Calculated properties

DFT-PBEsol predicts that PtCoW [Imm2] has a density ρ of 17.98 g/cc, a decomposition energy ΔEd (compound minus competing phases) of 68 meV/atom and a D(EF) of 0.74 per eV per atom. DFT (r2SCAN) gives the (111) facet of W3V [Pm-3n] a WF of 4.18 eV.